DFT results

- Cu2V, (101) film, about 10 Å thick ({331} on the underlying cubic axes), with Ni for the outermost Cu: HSE N(E) within ~0.2 eV of EF 0.613 states/eV per atom
- AgCa2Ni3Sb4 (#115), neutral Sb monovacancy (V_Sb) (site 2 of 3), 30-atom cell, from the pure elements: PET-OMAD-S (machine-learned potential) defect formation energy 1.51 eV
- ordered In0.4Al0.6P0.2As0.8 (#8): r2SCAN+SOC me* 0.11 m_0
- O8P2SnSr (#12), substitutional Si on the P site (Si_P), 1 in 6: GGA-PBEsol total spin magnetic moment of the cell 1 Bohr magnetons, largest local spin magnetic moment μ_spin 0.399 Bohr magnetons